Task: estimate the r²SCAN+U result for GaVF$_6$ in R-3.
Answer: m$_h$ (∥ ab) 17 m0 and c-axis hole effective mass 40 m0

Q: What does r²SCAN give for ZrVGa$_2$ in Pnma?
A: The average QTAIM atomic volume of Zr is 15.5 Å3, the average QTAIM atomic volume of V is 14.2 Å3 and the average QTAIM atomic volume of Ga is 18.8 Å3.

Q: What does r²SCAN+rVV10 give for BaTaNbS$_6$ in P3?
A: The energy separation ΔE to the next valence band is 0.00 eV.

Q: What does HSE06 give for CsTl$_2$MoBr$_8$ in P2/m?
A: The computed direct gap E$_g$^dir is 0.55 eV.

Task: estimate the r²SCAN+rVV10 result for P4O6Se in P21/c.
Answer: average QTAIM atomic volume of P 12.0 Å3, average QTAIM atomic volume of O 15.4 Å3 and average QTAIM atomic volume of Se 35.7 Å3

Task: estimate the HSE06 result for Ni5Te4 in I4/m.
Answer: computed E$_g$ 0.00 eV

Task: estimate the r²SCAN+U result for Th$_3$PuO$_8$ in R-3m.
Answer: plutonium 5f occupation number per atom 4.7, band center ε_5f − E$_{VBM}$ of occupied Pu states -1.28 eV, oxygen 2p occupation number per atom 4.7 and band center ε_2p − E$_{VBM}$ of occupied O states -2.35 eV

Q: What does r²SCAN+rVV10 give for La$_5$Si$_2$Sb$_2$ in Cmce?
A: The atomic volume is 30.2 Å³/atom.

Q: What does r²SCAN give for ScTiS in P4/nmm?
A: The magnetization M is 0.00 Bohr magnetons per atom.

Q: What does r²SCAN give for Ag$_5$Zn$_6$Al in C2/m?
A: The Ag–Ag nearest-neighbor distance is 2.75 Å, the nearest-neighbour bond length d(Ag–Zn) is 2.76 Å and the nearest-neighbour bond length d(Zn–Al) is 2.76 Å.

Q: What does HSE06 give for BaLu2PdO5 in P4/mbm?
A: The computed E$_g$ is 3.70 eV.

Task: estimate the r²SCAN result for La$_8$CuIn$_2$ in C2/m.
Answer: interband imaginary permittivity ε″ at 3 eV 9.9 and interband imaginary permittivity ε″ at 5 eV 4.6